Simulation summary

## a-SiO₂ with 4.1 F atoms/nm², etch step (*O)3SiF + HF(g) + H2O(g) → (*O)2SiF2 + *OH + H2O(g) (HF breaking the Si-O back bond, with H2O as the proton's relay), attack on the 1.64 Å bond of the Si with pre-reaction bonds to F (1.56 Å) and O (1.61, 1.62, 1.64 Å), in a cell of 1.45 nm²
r²SCAN+rVV10 results
remark: one edge is a state of the slab's back; one patch of a glass that a learned potential made; one site of one small amorphous model; the surface is metastable, as it has a lower form
E_LUMO of the reacted slab (E_vac = 0, any gas product removed): -2.38 eV

## (110) surface of GaP, otherwise clean, reaction AsH2* + H* → AsH* + H2(g) (elimination from an adsorbed fragment; the group's H leaves with the other site's H) at two bonded surface atoms (Ga-AsH2 and P-H), cell area 1.25 nm²
r²SCAN+rVV10 results
remark: its k-points omit Γ, so the gap may be too wide
post-reaction slab LUMO (vs. vacuum, any volatile product removed): -3.93 eV